Computed values

formula & symmetry & system & method & remark & result \\
\hline
hydroxylated monoclinic HfO2(-111), with 2.3 terminal OH and 2.3 bridging OH per nm² & - & F atom (bonded to 2 Hf of the surface) of reacted ClF3 (split into ClF2 (on Hf) and F (on Hf)), coverage 0.76 per nm² & r²SCAN ΔSCF on r²SCAN+rVV10 geometries & not checked against measurements; other products may be lower & F 1s CLS w.r.t. site-averaged Cl-bound F in ClF3(g) -3.29 eV; initial-state part of the F 1s shift (relative to F bonded to Cl in gaseous ClF3, the mean over its unlike such atoms) -2.04 eV; final-state (screening) part of the F 1s shift (relative to F bonded to Cl in gaseous ClF3, the mean over its unlike such atoms) -1.25 eV \\
Al3Sc intermetallic & Pm-3m, no. 221 & molybdenum on a scandium site at an antiphase domain boundary lying on (111), R = 1/2[1-10] & r²SCAN (VASP) & - & Q_Bader(Mo), site nearest the fault plane -1.8 e; closest molybdenum–aluminum contact at the position nearest the plane of the fault 2.662 Å; off-center displacement of Mo at the site closest to the fault plane 0.14 Å; net atomic charge of Mo from Bader analysis, far from the fault -1.3 e; shortest Mo–Al bond length far from the fault 2.828 Å; off-site shift Δr(Mo) at a site remote from the fault 0.02 Å \\
the gas-phase reaction WO(NMe2)4 → W(O)H(NMe2)3 + MeN=CH2 & - & - & CCSD(T)//PBE0-D3(BJ) & not checked against measurements & ΔH^‡(298 K), single step 153.1 kJ mol⁻¹ \\
gas-phase reaction WO2I → WOI + O & - & - & a collision-limit estimate on ωB97M-V//PBE0-D3(BJ) with Lindemann falloff & not checked against measurements & log10 of the upper-bound rate coefficient in s⁻¹ (300 °C, 100 Pa N2 buffer gas) -46.1 \\